Simulation summary

aq. reaction producing Si(OH)(SiH3)3 + H2 from H2O + SiH(SiH3)3, undissociated species, c = 1 mol/L, pure H2O as implicit solvent only by ωB97M-V/SMD//B3LYP-D4 (remark: checked against only a few measurements) -> ΔG_rxn at 25 °C -34.3 kJ mol⁻¹, electronic reaction energy -20.8 kJ mol⁻¹
zinc blende indium phosphide (F-43m, cubic), phosphorus–indium divacancy, most stable geometry for each charge state by hybrid DFT (HSE06) -> Fermi level above E_V at which the stable charge state changes between +1 and 0, for a hydrostatic volume change of -1.5% 0.242 eV, Fermi level above E_V at which the stable charge state changes between +1 and 0, for a hydrostatic volume change of +1.5% 0.336 eV, ε(+1/0) − E_VBM at -2% (001) biaxial strain, lowest-energy orientation 0.204 eV, ε(+1/0) − E_VBM at +2% (001) biaxial strain, lowest-energy orientation 0.260 eV, defect level E(+1/0) − E_v in the most stable orientation, uniaxially stressed along [110] to -1% strain 0.229 eV, defect level E(+1/0) − E_v in the most stable orientation, uniaxially stressed along [110] to +1% strain 0.286 eV
reaction NiO(dmap)* → Ni(dmap)* + O* on Ni(111), dmap: 1-dimethylamino-2-propoxide by harmonic transition-state theory on RPBE//rev-vdW-DF2 -> log10 k_f(200 °C) in s⁻¹ 10.5, log10 k_f(300 °C) in s⁻¹ 10.9, log10 k_f(400 °C) in s⁻¹ 11.2, log10 of the reverse rate coefficient in s⁻¹ per surface site at 300 °C, for unit coverages of the reacting species 11.0
CH3NH2* on Ir(111) by r2SCAN+rVV10//rev-vdW-DF2 (remark: the same calculation in rev-vdW-DF2 missed its lab check on binding energies) -> Gibbs adsorption energy within the harmonic approximation at 200 °C and 10 Pa -0.43 eV, Gibbs adsorption energy within the harmonic approximation at 300 °C and 10 Pa -0.18 eV, Gibbs adsorption energy within the harmonic approximation at 400 °C and 10 Pa 0.07 eV
diamond-cubic germanium, F interstitial, most stable geometry for each charge state by DFT (r2SCAN) -> ΔV_rel (q = +1, E_F = E_V) 18.5 Å3, trace of the relaxation volume tensor for q = +1, E_F at the CBM 25.9 Å3, minimum dE_f/dε over defect orientations for biaxial tensile strain in the (001) plane, q = +1, E_F at the VBM -109 meV/%, max. slope of formation energy vs. (001) biaxial tensile strain across orientational variants of the defect, q = +1, E_F = VBM -107 meV/%, strain sensitivity of the defect formation energy under [110] uniaxial tensile stress, signed minimum over orientations (q = +1, Fermi level at VBM) -89 meV/%, maximum strain derivative of the defect formation energy over orientations, uniaxial tension along [110], charge state +1, Fermi level at the VBM -16 meV/%
wurtzite-type AlN with lithium substituted on 16.7% and phosphorus on 16.7% of the cation sites, cell and ions relaxed to zero stress, single Al32Li8P8N48 SQS cell by DFT (PBEsol) (remark: not checked against measurements) -> a 3.100 angstrom, lattice constant c 4.925 angstrom
InGaZnO4 quenched into the amorphous state at 270 K ps⁻¹, O atom (bonded to 1 In, 1 Ga and 2 Zn; 3.62 Å from the defect) at interstitial H (charge +1; as a hydroxyl; nearest metals Zn at 2.3 Å, In at 2.6 Å, Ga at 2.6 Å, Zn at 2.7 Å and In at 3.0 Å) by DFT (r2SCAN) (remark: such values missed their lab check; a learned potential made the glass) -> NQCC C_Q for ¹⁷O 2.81 MHz, EFG asymmetry parameter η 0.60
the gas-phase dissociation Si(CH2SiMe3)(OMe)3⁺ (in loosely held pieces) → Si(CH2SiMe3)(OMe)2⁺ + OCH3 by ωB97M-V//ωB97X-D3(BJ) (remark: not checked against measurements) -> energy of dissociation at 0 K 2.42 eV
adsorption system of SiF4 on hydroxylated Y2O3(111) (bixbyite), 3.1 bridging OH nm^-2, coverage 0.52 × 10¹⁴ cm⁻², molecular state by r2SCAN+rVV10 (remark: not checked against measurements) -> adsorbate binding energy E_b (more negative = stronger binding) -2.59 eV
dissociative electron attachment to gas-phase CrS2 yielding S⁻ and CrS by CCSD(T)//ωB97X-D3(BJ) (remark: not checked against measurements; some of this molecule's thresholds have a large triples correction) -> E_th (thermochemical, 0 K) 1.34 eV
bare TiN(100) surface, HfCl4 adsorbed on a full inhibitor layer of ethanol (bound by EtOH → C2H5O* + ½ H2; 6.7 per nm²), less one molecule per cell,, in-plane cell area 1.78 nm² by transition-state theory on rev-vdW-DF2//r2SCAN+rVV10 (remark: not checked against measurements; it binds more strongly between the inhibitors; with estimated vibrations) -> base-10 logarithm of the rate constant for desorption of the intact molecule in s⁻¹ at 150 °C 12.5
wurtzite aluminum nitride, W interstitial, charge state 0, defect concentration 1×10²⁰ cm⁻³, orientational average by PBEsol (partly with r2SCAN force constants) + T-matrix and Boltzmann transport (remark: the same calculation in r2SCAN missed its lab check; from a small supercell, whose images affect the defect strongly) -> phonon thermal conductivity at 300 K with mean free paths limited to 20 nm by boundary scattering 21.6 W/(m·K), phonon thermal conductivity at 300 K with mean free paths limited to 100 nm by boundary scattering 36.1 W/(m·K), phonon thermal conductivity at 300 K with mean free paths limited to 1000 nm by boundary scattering 49.9 W/(m·K)